## orthorhombic Ba4CoCuSi6 (Fmm2)
DFT-HSE06 results
remark: doubtful
formation enthalpy: -0.43 eV atom⁻¹